Calculated properties

| Compound | Symmetry | Case | Method | Work function φ [eV] |
|---|---|---|---|---|
| (11-20) PdAuSnBi surface | P3m1, #156 | 4.3 Å thick film | PBEsol | 3.96 |